Calculations on S at the coincidence boundary between Ru (0001) and hexagonal wurtzite AlN (000-1) terminated by N (site of lowest segregation energy, one solute atom per 0.76 nm², near-coincidence match of 4:3 surface cells, in-plane rotation 30°, misfit accommodated by straining AlN 0.5% and 0.5%) with r2SCAN meta-GGA (remark: an idealized interface, with no sites tried inside the AlN) yield a shortest S-Ru distance from the solute of 2.40 Å, a shortest S-N distance from the solute of 3.08 Å, a Bader charge on the S solute atom of -0.50 e and a Voronoi volume of the S solute of 13.4 Å³.